| crystal | symmetry | case | experimental value | theory | result |
|---|---|---|---|---|---|
| RbSnCl3 | Pnma | gap: G0W0 | - | G₀W₀@r²SCAN | computed least direct gap by G0W0, before the exciton 5.23 eV |
| barite-type anhydrous calcium sulfate | - | - | - | HSE06 | computed band gap 8.24 eV |
| LiGa6Si | R-3m | - | - | r²SCAN+rVV10 | bulk modulus 63 GPa |
| HgGa2Se2 | P-3m1 | - | - | HSE06+D3 | formation energy -0.45 eV per atom |
| Na2Gd3VW4O20 | I-4 | - | - | r²SCAN | computed band gap 3.76 eV |
| FeSb(P2O7)2 | Pna2_1 | - | - | harmonic phonons (r²SCAN+U, with PBEsol+U's Born charges) | lowest optical phonon at Γ (negative if imaginary) by r2SCAN+U 56 cm⁻¹; mean phonon frequency by r2SCAN+U 522 cm⁻¹; zero-point energy by r2SCAN+U 97.2 meV per atom; top of the phonon spectrum by r2SCAN+U 1301 cm⁻¹; root-mean-square displacement of Fe along one axis at 0 K by r2SCAN+U 0.0407 Å; mean force constant of Fe by r2SCAN+U 238 N/m |
| SnO2 (tin(IV) oxide) | I4/m | - | SnO2 (P42/mnm): band gap 3.5 eV (approximate); SnO2 (rutile, P42/mnm): band gap 3.62 eV (298 K) | HSE06 | computed least direct gap 3.92 eV; computed band gap with spin-orbit coupling 3.75 eV |
| Sr3WO6 (tristrontium tungstate) | P1 | - | - | r²SCAN+U | net magnetic moment 0.00 μB per atom |
| CsRbLuGaO4(101) surface | Pca2_1 | - | - | r²SCAN | surface energy 0.81 J/m² |
| InAl(BO3)2 | R-3 | temperature: 300 | - | r²SCAN | lattice thermal conductivity in its best direction at 300 K by the Boltzmann equation in r2SCAN 19.90 W/(m K); mean lattice thermal conductivity with one isotope of each element at 300 K by the Boltzmann equation in r2SCAN 19.03 W/(m K); share of the heat-carrying phonons' scattering that is by four-phonon collisions at 300 K by the Boltzmann equation in r2SCAN 2.8 %; free path beyond which half of the heat is carried at 300 K by the Boltzmann equation in r2SCAN 72.4 nm; lattice thermal conductivity along a at 300 K by the Boltzmann equation in r2SCAN 19.90 W/(m K); lattice thermal conductivity along b at 300 K by the Boltzmann equation in r2SCAN 19.90 W/(m K) |
| Na2SnGeBr6(10-14) surface | R3 | - | - | r²SCAN+rVV10 | surface energy 0.21 J/m² |
| Be2GeO4 | I-42d | - | Be2GeO4 (R-3): density 3.868 g/cm³ | PBE0 | computed least direct gap 6.79 eV; density 4.25 g/cm³; energy above competing phases 73 meV/atom |
| Ag2HgSnS4 | I-42m | - | - | r²SCAN+rVV10 | shear modulus 12 GPa; Young's modulus 35 GPa |
| Ti3BeB5 | R32 | - | - | r²SCAN | formation energy -0.95 eV per atom |
| MgAl3ZrN5 | R3m | - | - | r²SCAN | density 4.04 g/cm³; energy above competing phases 74 meV/atom; cohesive energy 5.76 eV/atom |
| Cs2Ni2O3 | C2/m | - | - | HSE06 | volume 26.1 Å³ per atom |